Simulation summary

With HSE06, we obtain for a (100) slab of orthorhombic NbIr (space group Pmma) (13.7 Å film) a WF of 4.3 eV.